Calculated properties

Compound	Case	Theory	Result
ligand redistribution HfCl₄(g) + Zn(C₂H₅)₂(g) → Hf(C₂H₅)Cl₃(g) + Zn(C₂H₅)Cl(g)	-	ωB97X-D3(BJ)	transition-state entropy at 298 K and 1 bar (relative to the separated reactants, singlet path) -189.8 J/(mol K); zero-point contribution to the transition-state enthalpy (relative to the separated reactants, singlet path) 4.7 kJ/mol
the gas-phase oxidative addition Ru(chd)(CO)2 + HCl → RuH(chd)Cl(CO)2	chd: 1,3-cyclohexadiene	ωB97X-D3(BJ)	transition-state entropy at 298 K and 1 bar (relative to the separated reactants, singlet path, step 2 of 2) -147.0 J/(mol K); zero-point contribution to the transition-state enthalpy (relative to the separated reactants, singlet path, step 2 of 2) 0.8 kJ/mol
vapor-phase HCHO addition to MoO₂Br₂ producing Mo(HCOO)(OH)Br₂	-	ωB97X-D3(BJ)	transition-state entropy at 298 K and 1 bar (relative to the separated reactants, singlet path, step 2 of 2) -187.7 J/(mol K); zero-point contribution to the transition-state enthalpy (relative to the separated reactants, singlet path, step 2 of 2) 3.4 kJ/mol
the gas-phase ligand exchange Ir(MeCp)(chd) + AlH3 → IrH(chd) + AlH2(MeCp)	chd: 1,3-cyclohexadiene	ωB97X-D3(BJ)	transition-state entropy at 298 K and 1 bar (relative to the separated reactants, singlet path, step 1 of 2) -160.5 J/(mol K); zero-point contribution to the transition-state enthalpy (relative to the separated reactants, singlet path, step 1 of 2) 6.5 kJ/mol
the gas-phase reaction Hf(N(CH3)2)3Cp + SiH(NH2)3 → HfH(N(CH3)2)2Cp + Si(NH2)3(N(CH3)2)	second reactant: a molecular model of a hydride on nitride; surface modeled: silicon nitride	ωB97X-D3(BJ)	transition-state entropy at 298 K and 1 bar (relative to the separated reactants, singlet path, step 2 of 2) -244.8 J/(mol K); zero-point contribution to the transition-state enthalpy (relative to the separated reactants, singlet path, step 2 of 2) 15.1 kJ/mol
gas-phase conversion of Rh(CH₂CHCH₂)(CO)₂ to RhI(CO)₂ via protonolysis by HI with release of CH₃CHCH₂	-	ωB97X-D3(BJ)	transition-state entropy at 298 K and 1 bar (relative to the separated reactants, singlet path, step 1 of 2) -151.8 J/(mol K); zero-point contribution to the transition-state enthalpy (relative to the separated reactants, singlet path, step 1 of 2) 4.7 kJ/mol
gas-phase conversion of TaBr₅ to Ta(NH₂NH)Br₄ via protonolysis by N₂H₄ with release of HBr	-	ωB97X-D3(BJ)	transition-state entropy at 298 K and 1 bar (relative to the separated reactants, singlet path, step 1 of 2) -192.2 J/(mol K); zero-point contribution to the transition-state enthalpy (relative to the separated reactants, singlet path, step 1 of 2) 7.0 kJ/mol
gas-phase silylation Rh(C2H4)2Cp + SiH4 → Rh(C2H4)2(SiH3) + CpH	-	ωB97X-D3(BJ)	transition-state entropy at 298 K and 1 bar (relative to the separated reactants, singlet path, step 2 of 2) -148.8 J/(mol K); zero-point contribution to the transition-state enthalpy (relative to the separated reactants, singlet path, step 2 of 2) -3.4 kJ/mol